With HSE06 hybrid DFT, we obtain for Ba2 La1 O6 Ta1 in P21/c (biaxially strained by +2.4% in the (010) plane, cell otherwise fixed) (remark: doubtful: two programs disagree under PBEsol) a ΔE vs. the undeformed cell of 16.38 meV atom⁻¹. Calculations on indium disilicate (In2Si2O7) in Fd-3m (shear strain of +1.8% between the [001] and [110] directions) with PET-OMAD-S (machine-learned potential) yield a ΔE vs. the undeformed cell of 0.785 meV atom⁻¹ and a shear stress σs of 1.445 GPa.